Simulation summary

With r²SCAN, we obtain for Cu₂AlInSeSTe₂ (space group P1, #1) a mean In–neighbor distance (4 nearest neighbors) of 2.681 Å.
With r²SCAN, we obtain for BaAlInSe₂Te₂ (space group Ama2, #40) a mean In–neighbor distance (4 nearest neighbors) of 2.706 Å.
With HSE, we obtain for In₃AlP₂As₂ (space group Cm, #8) a mean In–neighbor distance (4 nearest neighbors) of 2.593 Å.